Calculated properties

Calculations on TaNb3Co4Ge4 in P-43m with OFR2 yield a conduction-band effective mass of 0.26 m_0.
Calculations on ZnRb<sub>2</sub>GeSe<sub>4</sub> in I-42m, no. 121 with PBEsol yield a conduction-band effective mass of 0.49 m_0.
Calculations on AcRhH6 in R-3m with PBEsol yield a conduction-band effective mass of 0.48 m_0.
Calculations on AgLuBa<sub>2</sub>O<sub>4</sub> in P4/mmm, no. 123 with PBEsol yield a conduction-band effective mass of 1.32 m_0.
Calculations on AgBa<sub>2</sub>KBr<sub>6</sub> in R3, no. 146 with r²SCAN yield a conduction-band effective mass of 0.42 m_0.
Calculations on Ti2Ge5C7 in R3m with r²SCAN yield a conduction-band effective mass of 0.56 m_0.
With optB88-vdW, we obtain for Pb<sub>2</sub>Na<sub>2</sub>S<sub>3</sub> in C2/m, no. 12 a conduction-band effective mass of 0.48 m_0.
Calculations on WRb<sub>2</sub>CsO<sub>3</sub>F<sub>3</sub> in R3, no. 146 with LDA yield a conduction-band effective mass of 2.92 m_0.
With r²SCAN, we obtain for WPbCaO<sub>6</sub> in P312, no. 149 a conduction-band effective mass of 0.53 m_0.
Calculations on Ga<sub>3</sub>AlGeSb<sub>2</sub>Te in Cm, no. 8 with r²SCAN yield a conduction-band effective mass of 0.13 m_0.
Calculations on SnPbNa<sub>2</sub>Cl<sub>6</sub> in R3, no. 146 with PBEsol+D3 yield a conduction-band effective mass of 1.36 m_0.
With PBEsol+D3, we obtain for InRbBr<sub>3</sub> in Imm2, no. 44 a conduction-band effective mass of 1.18 m_0.
With r2SCAN+D3(BJ)-ATM, we obtain for GaAlNa<sub>2</sub>Te<sub>4</sub> in I-42m, no. 121 a conduction-band effective mass of 0.27 m_0.
Calculations on ZnSc<sub>2</sub>GeO<sub>6</sub> in R-3, no. 148 with r²SCAN yield a conduction-band effective mass of 0.62 m_0.
Calculations on SiTeS in I2<sub>1</sub>2<sub>1</sub>2<sub>1</sub>, no. 24 with PBEsol yield a conduction-band effective mass of 0.40 m_0.
With r²SCAN, we obtain for BaGa2O4 in P21 a conduction-band effective mass of 0.38 m_0.